ωB97M-V/SMD//B3LYP-D4 predicts that the aqueous cleavage of the Si-Si bond of SiH(SiH3)(OH)-SiH3 (a cluster model of silicon) by OH⁻ with N(CH3)4⁺ (3 further explicit waters, etchant at 1 mol/L, its parts already together, associative path) (remark: this method missed its lab check) has an electronic energy of the reactant complex relative to the isolated reactants of -85.0 kJ/mol, an electronic energy of the first transition state (Si–O bond formation with hydrogen transfer) with respect to the isolated reactants of -24.9 kJ/mol, an electronic energy of the first intermediate (adduct) relative to the separated reactants of -60.6 kJ/mol, an electronic energy change from the separated reactants to the second transition state, in which the Si–Si bond is cleaved of -67.3 kJ/mol, an electronic energy of IM2 (bond cleaved, new group attached to the centre) with respect to the isolated reactants of -75.9 kJ/mol and an electronic energy of TS3 (H transfer) relative to the separated reactants of -63.1 kJ/mol.
ωB97M-V/SMD//B3LYP-D4 gives the aqueous cleavage of the Si-O bond of Si(CH3)2(OH)-OSi(OH)3 (a cluster model of a low-k organosilicate) by HF2⁻ (3 further explicit waters, etchant at 1 mol/L, associative path) (remark: this method missed its lab check) an electronic energy of the reactant complex relative to the isolated reactants of -73.0 kJ/mol, a TS1 electronic energy relative to the free reactants (Si-F bond forms) of -12.3 kJ/mol, an E_elec rel. to isolated reactants (INT, adduct) of -22.0 kJ/mol and a relative electronic energy of the product complex (separated reactants set to zero) of -69.0 kJ/mol.